First-principles data

Task: estimate the HSE06+D3 result for N9 Sb1 (space group R-3) (at 1 GPa).
Answer: calculated lowest direct bandgap 3.756 eV and median energy of optical transitions 7.079 eV

Task: estimate the DFT-PBEsol result for the Pt-Sn compound PtSn4 (space group Ccce) (+1.5% shear deformation between [010] and [001]).
Answer: density of states within about 0.2 eV of the Fermi energy 0.314 states/eV per atom, strain energy per atom 0.349 meV atom⁻¹ and stress in shear 0.265 GPa

Q: What does evGW0@r²SCAN give for Cs4 Cu1 K1 O2 Se1 (space group P4/mmm)?
A: The calculated VBM–CBM gap is 2.15 eV.

Q: What does SG4 give for the Mg-Ir-Li compound MgIrLi2 (space group I4/mmm)?
A: The V/N is 14.4 Å³/atom.

Q: What does DFT-r2SCAN give for thallium manganese tin fluoride (Tl4MnSnF12) (space group R-3m) (under biaxial strain of +1% in the (0001) plane)?
A: The direction-averaged hole mass m_h (harmonic mean) is 2.163 m₀, the highest spin moment of any atom is 2.768 Bohr magnetons, the strain energy per atom is -0.035 meV atom⁻¹ and the average in-plane stress (tensile positive) is 0.277 GPa.

Task: estimate the HLE16 result for AgNiI4 (space group C2).
Answer: magnetization M 0.00 μB per atom

Task: estimate the DFT-r2SCAN result for GaIn5As3Sb3 (space group Pmm2) (+2.4% uniaxial strain along [100]).
Answer: a-axis length 4.531 Å, b-axis lattice constant 13.31 Å, cell parameter along the c axis 6.179 Å, theoretical density 5.500 g/cc, ⟨d_NN⟩ 2.655 Å and shortest bond length from Sb to its first coordination sphere 2.648 Å

Task: estimate the DFT-HSE06 result for ordered PtIn0.2Al0.8 (space group P4/mmm) (remark: without LO-TO splitting).
Answer: highest Γ-point phonon frequency 365 cm⁻¹

Q: What does DFT-r2SCAN give for HgPbS2 (space group P-4m2)?
A: The V/N is 30.6 Å³/atom.

Task: estimate the MACE-MPA-0 (machine-learned potential) result for the Hf-Fe-Zn compound Hf4FeZn (space group P4/mmm).
Answer: formation energy from the elements -0.15 eV per atom

Task: estimate the DFT-r2SCAN result for rhombohedral vanadium sesquioxide.
Answer: formation energy from the elements -2.68 eV per atom
In experiments on V2O3 (R-3c), the formation enthalpy is -296 kcal/mol (298 K).

Task: estimate the DFT-PBEsol result for sodium uranium sulfide (NaUS4) (space group R-3m).
Answer: elastic tensor component C33 28.38 GPa, elastic tensor component C44 12.87 GPa, ν (Hill average) 0.310, polycrystalline P-wave velocity 3.621 km s⁻¹, transverse wave speed c_T in a polycrystalline solid 1.901 km s⁻¹ and elastic Debye temperature θ_D 226.0 K